Calculated properties

Crystal & Symmetry & Case & measured & Method & Remark & Result \\
\hline
Sc2Ag3 & I4/mmm & at 10 GPa & - & DFT (PBEsol) & - & calculated E$_{gap}$ 0.00 eV \\
Ba3Sc2Cu2O5Te2 & I4/mmm & - & - & BEEF-vdW & - & mean atomic volume 19.3 Å³ per atom \\
LiPd$_2$Sn & Fm-3m & - & - & BEEF-vdW & - & formation energy from the elements -0.63 eV atom⁻¹ \\
BaN$_2$Ti & P4/nmm & - & - & PET-OMat-S (machine-learned potential) & without LO-TO splitting & highest phonon wavenumber at q = 0 (without LO–TO splitting) 762 cm-1 \\
CoAg5 & P4/mmm & - & - & MACE-MPA-0 (machine-learned potential) & without LO-TO splitting & highest phonon wavenumber at q = 0 (without LO–TO splitting) 170 cm-1 \\
MgPbSSe & P4/mmm & - & - & DFT (PBEsol) & - & G$_H$ 34.79 GPa; Hill Young's modulus E$_H$ 87.60 GPa; elastic constant C$_{11}$ 102.2 GPa; elastic constant C$_{12}$ 56.82 GPa; elastic constant C$_{13}$ 19.37 GPa; elastic constant C$_{33}$ 149.7 GPa \\
Br$_2$CaCs$_2$I$_2$ & I4/mmm & - & - & DFT (PBEsol) & - & CBM effective mass 0.43 mₑ \\
Al$_3$NbRh$_2$ & P4/mmm & (001) plane strained biaxially by +2%, remaining dimensions unchanged & - & hybrid DFT (HSE06) & - & lowest zone-centre optic mode frequency (negative when imaginary) 107.5 cm-1 \\
CaO$_6$Rh$_2$ & P-31m & - & - & DFT (PBEsol) & - & speed of sound (shear waves, polycrystal) 2.880 km s⁻¹; Debye temperature from elastic wave velocities 415.1 K \\
Al$_2$LaScSi$_2$ & P-3m1 & - & - & LAK & - & average DOS within approximately ±0.2 eV of the Fermi level 0.304 states/eV per atom \\
ordered YNiGe$_{0.5}$Si$_{0.5}$ & P-6m2 & fixed La$_2$Ni$_2$GeSi cell & - & DFT (r2SCAN) & without LO-TO splitting & highest phonon wavenumber at q = 0 (without LO–TO splitting) 293 cm-1 \\
chalcopyrite BeSiN2 & I-42d & - & - & PBEsol on HSE06 bands + spin-orbit coupling & - & basal-plane electron mobility at 300 K 1616 cm² V⁻¹ s⁻¹; out-of-plane electron mobility at 300 K under in-plane strain 1616 cm² V⁻¹ s⁻¹; directionally averaged hole mobility at 300 K 67.37 cm² V⁻¹ s⁻¹; μ$_h$ in the basal plane at 300 K 66.42 cm² V⁻¹ s⁻¹; 300 K hole mobility along the crystallographic c axis 69.27 cm² V⁻¹ s⁻¹; mean μ$_p$ within the strained plane at T = 300 K 67.85 cm² V⁻¹ s⁻¹ \\
hexagonal GaInO$_3$ & - & -2.25% [11-20] uniaxial strain & - & r²SCAN+D4 & - & lowest zone-centre optic mode frequency (negative when imaginary) 85.21 cm-1; average high-frequency dielectric constant 4.053; directionally averaged long-wavelength refractive index 2.013 \\
GaN & R3m & biaxially strained by +0.8% in the (0001) plane & unstrained GaN (phase not stated): band gap 3.4 eV (direct, approximate) & hybrid DFT (HSE06) & - & calculated E$_{gap}$ 2.95 eV \\
IrNb$_6$Sn & Pm-3 & - & - & DFT-LDA & - & average DOS within approximately ±0.2 eV of the Fermi level 1.132 states/eV per atom \\
ordered CdS$_{0.8}$Te$_{0.2}$ & P3m1 & - & - & Stillinger-Weber (force field) & without LO-TO splitting & highest phonon wavenumber at q = 0 (without LO–TO splitting) 373 cm-1 \\